DFT results

Calculations on carbon dioxide (Pnma, No. 62) (under an applied pressure of 1 GPa) with LDA yield a CBM effective mass of 0.96 m_0.

With r²SCAN, we obtain for Cd1 In1 Li1 Se3 (Cm, No. 8) a CBM effective mass of 0.18 m_0.

Calculations on anatase-type SnO2 (I41/amd) with PBEsol yield a CBM effective mass of 0.21 m_0. Experiment gives SnO2 (rutile, P42/mnm) an electron mass of 0.24 m_e.

Calculations on C1 F1 I3 (Pnma, No. 62) (under an applied pressure of 4.5 GPa) with rVV10 (remark: doubtful) yield a CBM effective mass of 1.07 m_0.

Calculations on a sheet of Bi2 Ge2 S5 (constrained to the Ge2Bi2Se5 lattice) with TASK yield a CBM effective mass of 0.18 m_0.

Calculations on Hg1 Pb1 Se2 (Pnma, No. 62) with PBEsol yield a CBM effective mass of 0.16 m_0.

With PBEsol, we obtain for Al1 K1 Se2 (I4/mcm, No. 140) ((001)-plane biaxial strain: -1.2%) a CBM effective mass of 0.21 m_0.

With PBEsol, we obtain for ordered CdS0.75Se0.25 (Pm, No. 6) (+4.5% shear deformation between [100] and [001]) a CBM effective mass of 0.10 m_0.

Calculations on Ag1 B2 Li1 S4 (I-4, No. 82) (+3.38% shear deformation between [110] and [001]) with HSE06 yield a CBM effective mass of 0.42 m_0.

With MVS, we obtain for tetracyanoethylene (P21/c, No. 14) ((010)-plane biaxial strain: +1.6%) a CBM effective mass of 1.47 m_0.

With LDA, we obtain for silicon carbide (P3m1, No. 156) ((11-20)-plane biaxial strain: -1%) a CBM effective mass of 0.35 m_0. Experiment gives unstrained SiC (α, P63mc) an electron mass of 0.6 m_e (averaged effective mass).

With r²SCAN, we obtain for ZnSnAsP (I212121) (+3.6% uniaxial strain along [100]) a CBM effective mass of 0.05 m_0.